crystal  space group  case  functional  nearest Cl–N separation [angstrom]  nearest Cl–Hf separation [angstrom]  off-center displacement of Cl from the vacancy at the nearest ideal Hf site [angstrom]
cubic hafnium(III) nitride (HfN)  Fm-3m, #225  Cl bound to the Hf vacancy, Cl next to 6 N and 4 Hf  DFT (r2SCAN)  2.32  2.72  0.46